First-principles data

[ωB97M-V//ωB97X-D3(BJ)] gas-phase ion-pair formation e⁻ + GaMeBr → GaMe⁺ + Br⁻ + e⁻ (remark: not checked against measurements): reaction threshold energy from thermochemistry at 0 K = 6.83 eV
[B2GP-PLYP-D3(BJ)//ωB97X-D3(BJ)] the gas-phase ion-pair formation e⁻ + NO2 → NO⁺ + O⁻ + e⁻ (remark: not checked against measurements): reaction threshold energy from thermochemistry at 0 K = 11.07 eV
[r2SCAN-D4//ωB97X-D3(BJ)] gas-phase ion-pair formation e⁻ + InMe(SH) → In(SH)⁺ + CH3⁻ + e⁻ (remark: not checked against measurements): reaction threshold energy from thermochemistry at 0 K = 9.40 eV
[ωB97M-V//ωB97X-D3(BJ)] gas-phase dissociative ionization e⁻ + dmamp → CH2NMe2 + Me2CO⁺ + 2 e⁻, parent molecule: 1-dimethylamino-2-methyl-2-propoxyl radical (remark: not checked against measurements): reaction threshold energy from thermochemistry at 0 K = 9.25 eV
[CCSD(T)//ωB97X-D3(BJ)] the gas-phase dissociative ionization e⁻ + WOCl → WCl⁺ + O + 2 e⁻ (remark: not checked against measurements; some of this molecule's thresholds have a large triples correction): reaction threshold energy from thermochemistry at 0 K = 15.53 eV
[r2SCAN-D4//ωB97X-D3(BJ)] gas-phase dissociative electron attachment e⁻ + Se(NHMe)2 → Se(NHMe)⁻ + NHMe (remark: not checked against measurements): reaction threshold energy from thermochemistry at 0 K = 0.60 eV
[CCSD(T)//ωB97X-D3(BJ)] the gas-phase dissociative electron attachment e⁻ + GeH3(NH2) → GeH2(NH2)⁻ + H (remark: not checked against measurements): reaction threshold energy from thermochemistry at 0 K = 2.07 eV
[ωB97M-V//ωB97X-D3(BJ)] gas-phase dissociative ionization e⁻ + HNsBu2 → NsBu2 + H⁺ + 2 e⁻, parent molecule: di-sec-butylamine: reaction threshold energy from thermochemistry at 0 K = 17.36 eV
[PBE0-D3(BJ)//ωB97X-D3(BJ)] electron-impact fragmentation of LaBr2 gas into the cation LaBr⁺ and the atomic anion Br⁻ (remark: not checked against measurements): reaction threshold energy from thermochemistry at 0 K = 6.97 eV
[B2GP-PLYP-D3(BJ)//ωB97X-D3(BJ)] electron-impact fragmentation of OsO2Cl gas into the cation OsOCl⁺ and the atomic anion O⁻ (remark: not checked against measurements; a ground state's spin is unsure): reaction threshold energy from thermochemistry at 0 K = 14.18 eV
[PBE0-D3(BJ)//ωB97X-D3(BJ)] gas-phase EI fragmentation pathway RuI2 + e⁻ → RuI + I⁺ + 2e⁻ (remark: not checked against measurements; includes a large, rough spin-orbit shift): reaction threshold energy from thermochemistry at 0 K = 13.20 eV
[r2SCAN-D4//ωB97X-D3(BJ)] the gas-phase dissociative ionization e⁻ + InMe(OH)2 → InMe(OH) + OH⁺ + 2 e⁻ (remark: not checked against measurements): reaction threshold energy from thermochemistry at 0 K = 16.56 eV
[r2SCAN-D4//ωB97X-D3(BJ)] gas-phase dissociative ionization e⁻ + BMe2(NHMe) → BMe2 + NHMe⁺ (rearranged) + 2 e⁻ (remark: not checked against measurements): reaction threshold energy from thermochemistry at 0 K = 11.40 eV
[r2SCAN-D4//ωB97X-D3(BJ)] gas-phase dissociative electron attachment e⁻ + HfCpCl2 → HfCpCl⁻ + Cl (remark: not checked against measurements): reaction threshold energy from thermochemistry at 0 K = 4.68 eV
[ωB97M-V//ωB97X-D3(BJ)] gas-phase dissociative ionization e⁻ + Ta(tBu)F4 → Ta(tBu)F3 + F⁺ + 2 e⁻ (remark: not checked against measurements): reaction threshold energy from thermochemistry at 0 K = 23.50 eV
[PBE0-D3(BJ)//ωB97X-D3(BJ)] gas-phase dissociative electron attachment e⁻ + HfCpF → HfCp + F⁻ (remark: not checked against measurements): reaction threshold energy from thermochemistry at 0 K = 3.60 eV
[CCSD(T)//ωB97X-D3(BJ)] gas-phase dissociative ionization e⁻ + Al(vinyl)Cl → Al(vinyl)⁺ + Cl + 2 e⁻ (remark: not checked against measurements): reaction threshold energy from thermochemistry at 0 K = 11.43 eV
[CCSD(T)//ωB97X-D3(BJ)] gas-phase electron-impact dissociative ionization BCl + e⁻ → Cl⁺ + B + 2e⁻ (remark: not checked against measurements): reaction threshold energy from thermochemistry at 0 K = 18.11 eV
[B2GP-PLYP-D3(BJ)//ωB97X-D3(BJ)] the gas-phase dissociative electron attachment e⁻ + SbFCl → SbCl⁻ + F (remark: not checked against measurements): reaction threshold energy from thermochemistry at 0 K = 2.85 eV
[r2SCAN-D4//ωB97X-D3(BJ)] gas-phase dissociative ionization e⁻ + WO2(OMe) → WO(OMe)⁺ + O + 2 e⁻ (remark: not checked against measurements; a ground state's spin is unsure): reaction threshold energy from thermochemistry at 0 K = 15.06 eV
[r2SCAN-D4//ωB97X-D3(BJ)] e + MoF5(SH) → F + MoF4(SH)+ + 2e (dissociative ionization, gas phase) (remark: not checked against measurements): reaction threshold energy from thermochemistry at 0 K = 12.81 eV
[r2SCAN-D4//ωB97X-D3(BJ)] the gas-phase dissociative ionization e⁻ + Rh(NH3) → Rh + NH3⁺ + 2 e⁻ (remark: not checked against measurements; a ground state's spin is unsure; an atom's spin-orbit lowering may be too small): reaction threshold energy from thermochemistry at 0 K = 10.72 eV
[B2GP-PLYP-D3(BJ)//ωB97X-D3(BJ)] gas-phase dissociative electron attachment e⁻ + NMe2 → MeN=CH2 + H⁻, parent molecule: dimethylaminyl radical (remark: not checked against measurements): reaction threshold energy from thermochemistry at 0 K = 0.89 eV
[PBE0-D3(BJ)//ωB97X-D3(BJ)] the gas-phase ion-pair formation e⁻ + Zr(OiPr)4 → Zr(OiPr)3⁺ + OiPr⁻ + e⁻ (remark: not checked against measurements): reaction threshold energy from thermochemistry at 0 K = 8.73 eV
[r2SCAN-D4//ωB97X-D3(BJ)] the gas-phase dissociative electron attachment e⁻ + SiCl3(Me-amd) → SiCl2(Me-amd) + Cl⁻, Me-amd: N,N'-dimethylacetamidinato (remark: not checked against measurements): reaction threshold energy from thermochemistry at 0 K = 0.89 eV
[CCSD(T)//ωB97X-D3(BJ)] gas-phase dissociative ionization e⁻ + BMe3(NCMe) → BMe3 + MeCN⁺ + 2 e⁻, NCMe: acetonitrile (remark: not checked against measurements): reaction threshold energy from thermochemistry at 0 K = 12.29 eV
[B2GP-PLYP-D3(BJ)//ωB97X-D3(BJ)] the gas-phase dissociative ionization e⁻ + GeH(vinyl) → GeH + C2H3⁺ + 2 e⁻ (remark: not checked against measurements): reaction threshold energy from thermochemistry at 0 K = 11.77 eV
[B2GP-PLYP-D3(BJ)//ωB97X-D3(BJ)] the gas-phase dissociative ionization e⁻ + AuMe(PMe3) → Au(PMe3)⁺ + CH3 + 2 e⁻ (remark: not checked against measurements): reaction threshold energy from thermochemistry at 0 K = 8.81 eV
[B2GP-PLYP-D3(BJ)//ωB97X-D3(BJ)] the gas-phase dissociative ionization e⁻ + SiHFBr2 → SiHBr2 + F⁺ + 2 e⁻ (remark: not checked against measurements): reaction threshold energy from thermochemistry at 0 K = 23.80 eV
[B2GP-PLYP-D3(BJ)//ωB97X-D3(BJ)] gas-phase ion-pair formation e⁻ + AlMe(OiPr) → AlMe⁺ + OiPr⁻ + e⁻ (remark: not checked against measurements): reaction threshold energy from thermochemistry at 0 K = 9.41 eV
[r2SCAN-D4//ωB97X-D3(BJ)] gas-phase dissociative ionization e⁻ + ZnMe(dmp) → Zn(dmp) + CH3⁺ + 2 e⁻, dmp: 3-dimethylaminopropyl (remark: not checked against measurements): reaction threshold energy from thermochemistry at 0 K = 13.10 eV
[PBE0-D3(BJ)//ωB97X-D3(BJ)] the gas-phase dissociative electron attachment e⁻ + SnClBr2 → SnClBr + Br⁻ (remark: not checked against measurements): reaction threshold energy from thermochemistry at 0 K = -1.77 eV